Simulation summary

Q: What does RPBE ΔSCF on r²SCAN+rVV10 geometries give for a Cl atom (in C3H7Cl2Si; bonded to Si, and to Ru of the surface; one of 2 alike) of reacted Si(nPr)Cl3 (split into C3H7Cl2Si (on Ru) and Cl (on Ru)) on Ru(0001) (clean surface) (coverage 0.99 per nm²) (remark: not checked against measurements; other products may be lower)?
A: The core-level Cl 2p3/2 binding-energy shift (relative to Cl bonded to Si in gaseous Si(nPr)Cl3, after adding the adsorbate-free surface's work function) is -2.04 eV.

Q: What does HSE06 ΔSCF on r²SCAN+rVV10 geometries give for a Cl atom (bonded to Si) of intact adsorbed SiH2Cl2 on amorphous InGaZnO4 with 6.9 OH per nm² (coverage 0.86 per nm²) (remark: not checked against measurements; one small patch, and a learned potential made the glass; the surface is metastable, as it has a lower form; at best metastable, as a reacted form is lower)?
A: The Cl 2p3/2 XPS chemical shift referenced to the Cl atom bonded to Si in the free SiH2Cl2 molecule is -1.93 eV.

Q: What does r²SCAN ΔSCF on r²SCAN+rVV10 geometries give for a Cl atom (in Cl3MoO; bonded to Mo, and to Al of the surface; Cl-Mo 2.52 Å, Cl-surface Al 2.44 Å) of reacted MoOCl4 (split into Cl3MoO (on Al and Ni) and Cl (on Al and Ni)) on bare (110) face of NiAl (coverage 1.08 per nm²) (remark: not checked against measurements; other products may be lower)?
A: The Cl 2p3/2 core-level shift (CLS) from Cl bound to Mo in gas-phase MoOCl4 after conversion to the vacuum scale by adding the adsorbate-free surface's work function is -2.42 eV, the Cl 2p3/2 initial-state shift vs. Mo-bound Cl in MoOCl4(g), adsorbate-free surface work function added is -0.38 eV and the final-state relaxation contribution to the Cl 2p3/2 chemical shift from chlorine bonded to molybdenum in the free MoOCl4 molecule, vacuum-referenced by adding the adsorbate-free surface's work function is -2.04 eV.

Q: What does PBEsol ΔSCF on r²SCAN+rVV10 geometries give for a Cl atom (bonded to 3 W of the surface; one of 3 alike) of reacted SiCl4 (split into ClSi (on W) and 3 × Cl (on W)) on W(110) (clean surface) (coverage 0.88 per nm²) (remark: not checked against measurements; other products may be lower)?
A: The Cl 2p3/2 core-level shift (CLS) from Cl bound to Si in gas-phase SiCl4 after conversion to the vacuum scale by adding the adsorbate-free surface's work function is -2.16 eV.

Task: estimate the PBEsol ΔSCF on r²SCAN+rVV10 geometries result for a Cl atom (in Cl3Si; bonded to Si; accepting an H bond from O; one of 3 alike) of reacted SiCl4 (split into Cl3Si (on O) and Cl (on Si)) on dried amorphous SiO2, with strained, exposed Si and 1.4 free OH per nm² (coverage 0.69 per nm²) (remark: not checked against measurements; one small patch, and a learned potential made the glass; the surface is metastable, as it has a lower form; other products may be lower).
Answer: Cl 2p3/2 XPS chemical shift referenced to the Cl atom bonded to Si in the free SiCl4 molecule -0.58 eV

Q: What does PBEsol ΔSCF on r²SCAN+rVV10 geometries give for a Cl atom (in AlCl2; bonded to Al; Cl-Al 2.07 Å) of reacted AlCl3 (split into AlCl2F (with F from the slab, on F) and Cl (on Si)) on Si(100)-(2×1), with one F on each dimer atom (coverage 0.85 per nm²) (remark: not checked against measurements; other products may be lower)?
A: The Cl 2p3/2 XPS chemical shift referenced to the Cl atom bonded to Al in the free AlCl3 molecule is -1.32 eV.

Q: What does HSE06 ΔSCF on r²SCAN+rVV10 geometries give for a Cl atom (bonded to Hf of the surface) of reacted Si(nPr)Cl3 (split into C3H7Cl2Si (on O) and Cl (on Hf)) on OH-terminated amorphous HfO2 (6.7 OH nm⁻²) (coverage 0.84 per nm²) (remark: not checked against measurements; one small patch, and a learned potential made the glass; other products may be lower)?
A: The core-level Cl 2p3/2 binding-energy shift (relative to Cl bonded to Si in gaseous Si(nPr)Cl3) is -3.34 eV.

Task: estimate the r²SCAN ΔSCF on r²SCAN+rVV10 geometries result for a Cl atom (bonded to Si of the surface) of reacted SiMe2Cl2 (split into C2H6ClSi (on Ni and Si) and Cl (on Si)) on bare NiSi(010), in the setting Pnma, whose b is the shortest axis (coverage 0.89 per nm²) (remark: not checked against measurements; the thin slab distorts; the surface is metastable, as it has a lower form; other products may be lower).
Answer: core-level Cl 2p3/2 binding-energy shift (relative to Cl bonded to Si in gaseous SiMe2Cl2, after adding the adsorbate-free surface's work function) -2.31 eV, initial-state part of the Cl 2p3/2 shift (relative to Cl bonded to Si in gaseous SiMe2Cl2, after adding the adsorbate-free surface's work function) 0.36 eV and final-state (screening) part of the Cl 2p3/2 shift (relative to Cl bonded to Si in gaseous SiMe2Cl2, after adding the adsorbate-free surface's work function) -2.67 eV

Q: What does PBEsol ΔSCF on r²SCAN+rVV10 geometries give for a Cl atom (in Cl2MoO; bonded to Mo) of the adsorbed product of the step MoO2Cl2 → MoOCl2* + O* on Co(0001) (clean surface) (coverage 1.19 per nm²) (remark: not checked against measurements; the product may have lower forms)?
A: The Cl 2p3/2 core-level shift (CLS) from Cl bound to Mo in gas-phase MoO2Cl2 after conversion to the vacuum scale by adding the adsorbate-free surface's work function is -3.20 eV.

Task: estimate the r²SCAN ΔSCF on r²SCAN+rVV10 geometries result for a Cl atom (in CH3AlCl; bonded to Al, and to Ru of the surface) of reacted AlMeCl2 (split into CH3AlCl (on Ru) and Cl (on Al and Ru)) on bare RuAl(110) (coverage 1.00 per nm²) (remark: not checked against measurements; other products may be lower).
Answer: core-level Cl 2p3/2 binding-energy shift (relative to Cl bonded to Al in gaseous AlMeCl2, after adding the adsorbate-free surface's work function) -2.49 eV, initial-state part of the Cl 2p3/2 shift (relative to Cl bonded to Al in gaseous AlMeCl2, after adding the adsorbate-free surface's work function) 0.46 eV and final-state (screening) part of the Cl 2p3/2 shift (relative to Cl bonded to Al in gaseous AlMeCl2, after adding the adsorbate-free surface's work function) -2.95 eV

Task: estimate the RPBE ΔSCF on r²SCAN+rVV10 geometries result for a Cl atom (bonded to 3 Mo of the surface; one of 2 alike) of reacted SOCl2 (split into S (on Mo), O (on Mo) and 2 × Cl (on Mo)) on bare Mo(110) (coverage 0.89 per nm²) (remark: not checked against measurements; other products may be lower).
Answer: Cl 2p3/2 core-level shift (CLS) from Cl bound to S in gas-phase SOCl2 after conversion to the vacuum scale by adding the adsorbate-free surface's work function -2.50 eV

Task: estimate the PBEsol ΔSCF on r²SCAN+rVV10 geometries result for a Cl atom (in Cl3MoO; bonded to Mo, and to Ir of the surface; Cl-Mo 2.51 Å, Cl-surface Ir 2.40 Å) of reacted MoOCl4 (split into Cl3MoO (on Ir) and Cl (on Ir)) on bare Ir(111) (coverage 0.98 per nm²) (remark: not checked against measurements; other products may be lower).
Answer: Cl 2p3/2 core-level shift (CLS) from Cl bound to Mo in gas-phase MoOCl4 after conversion to the vacuum scale by adding the adsorbate-free surface's work function -1.85 eV